Calculations on InZnHf4C2 (P-6m2, #187) with PBEsol yield a formation enthalpy of -0.67 eV per atom.

Calculations on ScYAsTe (R3m, #160) with r2SCAN yield a formation enthalpy of -1.62 eV per atom.

With r2SCAN+SOC, we obtain for RbSbS2 (P-1, #2) (remark: doubtful: it includes the strain energy of another functional's geometry) a formation enthalpy of -0.88 eV per atom.

Calculations on CdGeO3 ilmenite (R-3) with MACE-MPA-0 (machine-learned potential) yield a formation enthalpy of -1.59 eV per atom.

With MACE-MPA-0 (machine-learned potential), we obtain for Ru2B3C (Fmm2, #42) a formation enthalpy of -0.03 eV per atom.

Calculations on W2O3Br4 (C2/m) with rev-vdW-DF2 yield a formation enthalpy of -1.46 eV per atom.

With PBEsol, we obtain for K4As3PH4 (P1, #1) a formation enthalpy of -0.26 eV per atom.

With r2SCAN+rVV10, we obtain for Co2Zr2TiGe4 (Cm) (remark: doubtful: it includes the strain energy of another functional's geometry) a formation enthalpy of -0.59 eV per atom.

Calculations on Ga2Sr3O6 (I4/mmm, #139) with MS1 (remark: doubtful: it includes the strain energy of another functional's geometry) yield a formation enthalpy of -2.50 eV per atom.

Calculations on Ni2Fe (Cmcm, #63) with PBEsol yield a formation enthalpy of -0.06 eV per atom.

With WC, we obtain for CdBeMgSe3 (Cc, #9) (remark: doubtful: it includes the strain energy of another functional's geometry) a formation enthalpy of -0.84 eV per atom.

With LDA, we obtain for Ni6MgAs4 (P-6m2, #187) (remark: doubtful: it includes the strain energy of another functional's geometry) a formation enthalpy of -0.30 eV per atom.

With vdW-DF3-opt2, we obtain for Sr4Mg3Ag (P4/mmm) (remark: doubtful: it includes the strain energy of another functional's geometry) a formation enthalpy of -0.14 eV per atom.

Calculations on PtNb2S4Se2 (C2/m) with rVV10 yield a formation enthalpy of -0.86 eV per atom.

With HSE06, we obtain for Ag2AsS3 (Imm2, #44) (remark: doubtful: it includes the strain energy of another functional's geometry) a formation enthalpy of -0.13 eV per atom.

With vdW-DF-cx, we obtain for ScNi8P2 (C2/m) (remark: doubtful: it includes the strain energy of another functional's geometry) a formation enthalpy of -0.52 eV per atom.

With RPA@PBEsol, we obtain for Ni4TaZr (F-43m, #216) (remark: doubtful: it includes the strain energy of another functional's geometry) a formation enthalpy of -0.27 eV per atom.

With SevenNet-0 (machine-learned potential), we obtain for Hf2TiW2N5 (Imm2, #44) a formation enthalpy of -1.04 eV per atom.

Calculations on ordered Cd0.8Zn0.2Se0.8S0.2 (P1, #1) with PBEsol+D3(BJ) (remark: doubtful: it includes the strain energy of another functional's geometry) yield a formation enthalpy of -0.51 eV per atom.

With LDA, we obtain for AlCuAuMn (F-43m, #216) (remark: doubtful: it includes the strain energy of another functional's geometry) a formation enthalpy of -0.09 eV per atom.

Calculations on In6TeSe2S12 (I4/m, #87) with HSE06 yield a formation enthalpy of -0.38 eV per atom.

With PET-MAD-S 1.6 (machine-learned potential), we obtain for Pb4GeTe5 (I4, #79) a formation enthalpy of -0.41 eV per atom.

With PET-OMat-S (machine-learned potential), we obtain for Au5Ag4Zn4 (I4/m) a formation enthalpy of -0.15 eV per atom.

Calculations on GdO2 (C2/m) with rMS-RPBEl (remark: doubtful: it includes the strain energy of another functional's geometry) yield a formation enthalpy of -2.75 eV per atom.